{"formula": "V_O + N near the interface of a-Al2O3 on a-InGaZnO4", "case": "0.6 Å into the a-Al2O3 from interface 1", "xc": "HSE06", "remark": "one site in one model; a metastable level; the passivant doesn't stay bonded at the defect; includes a wider rearrangement of the stack; an unsure charge correction; its depth differs with its charge; this method missed its lab check", "transition level above valence band of amorphous InGaZnO4 (+5/+4) [eV]": 1.96}
{"formula": "C-for-O substitution with extra F near the interface of a-SiO2 capping a-InGaZnO4 (model 2)", "case": "3.7 Å into the a-InGaZnO4 from interface 1", "xc": "HSE06", "remark": "one site in one model; one charge is only metastable; includes a wider rearrangement of the stack; an unsure charge correction; this method missed its lab check", "transition level above valence band of amorphous InGaZnO4 (+5/+4) [eV]": 4.80}
{"formula": "substitutional C on an O site with added H near the amorphous HfO2/amorphous InGaZnO4 interface", "case": "0.9 Å into the a-InGaZnO4 from interface 1", "xc": "HISS", "remark": "one site in one model; one charge is only metastable; includes a wider rearrangement of the stack; an unsure charge correction; the same calculation in HSE06 missed its lab check", "transition level above valence band of amorphous InGaZnO4 (+3/+2) [eV]": 5.69}